Calculated properties

At the GGA-PBEsol level, the band of the Si-O stretch of O bonded to Hf and Si (mixed with the Hf-O stretch of O bonded to Hf and Si; one mode per cell) at the reacting site before the step O-HfCl3* + MeOH → O-HfCl2(OMe)* + HCl (earlier: HfCl4 binds at O-H and loses Cl as HCl) on OH-terminated α-cristobalite SiO2(101) with 4.9 single Si-OH groups per nm² (1.6 nm² cell) (remark: such values missed their lab check in r2SCAN+rVV10) shows a band position (harmonic approximation) of 1008 cm^-1.